Simulation summary

DFT-PBE predicts that SiC (space group Imm2) (under biaxial strain of -4.5% in the (001) plane, other dimensions fixed) has a mean distance to the nearest neighbour of 1.719 Å, a shortest distance from C to its first shell of neighbours of 1.557 Å and a longest distance from C to its first shell of neighbours of 1.573 Å.